CdGePSb (space group I212121) by LC-ωPBE → calculated minimum direct energy gap 4.696 eV
cesium lithium silver telluride CsLiAg2Te2 (space group P-3m1) by DD-r2SCANH → calculated minimum direct energy gap 1.698 eV
PbS3TeZn3 (space group P3m1), same cell size and shape as HgZn3S3Te by DFT (PBEsol) → calculated minimum direct energy gap 0.935 eV
CsBr3 (cesium tribromide) (space group R-3m) by AM05 → calculated minimum direct energy gap 2.216 eV
CuAu-ordered copper gallium sulfide by r2SCAN meta-GGA → calculated minimum direct energy gap 0.888 eV; vs observed: CuGaS2 (chalcopyrite, I-42d): band gap 2.4 eV (300 K)
C3Si2Ti (space group P63mc) by DD-r2SCANH → calculated minimum direct energy gap 2.297 eV
Cs3PS3 (space group R3m) by HSE06 hybrid DFT → calculated minimum direct energy gap 3.476 eV
potassium indium sulfide KInS (space group P21/m), ε_biax = +3% in the (001) plane, all other strains zero by OFR2 → calculated minimum direct energy gap 1.438 eV
francium rubidium bromide FrRb3Br4 (space group Cmmm) by B1WC → calculated minimum direct energy gap 5.310 eV
potassium indium bismuth iodide K2InBiI6 (space group R-3) by mBJ → calculated minimum direct energy gap 1.358 eV
LuLiO2 (space group P63/mmc) by HSE06 hybrid DFT → calculated minimum direct energy gap 4.507 eV
half-Heusler GeIrNb, uniaxial [111] strain of +1.5% by WC → calculated minimum direct energy gap 1.059 eV
KSe (dipotassium diselenide) (space group P-6m2) by HSE06 hybrid DFT → calculated minimum direct energy gap 2.105 eV
zinc-blende beryllium sulfide (space group F-43m), ε_biax = +2% in the (110) plane, all other strains zero by WC → calculated minimum direct energy gap 5.184 eV
IrSbSe (space group Pmn21) by HSE06 hybrid DFT → calculated minimum direct energy gap 1.565 eV
yttrium scandium indium nitride Y2ScInN4 (space group P4/mmm), ε_biax = +3% in the (001) plane, all other strains zero by HSEsol → calculated minimum direct energy gap 0.318 eV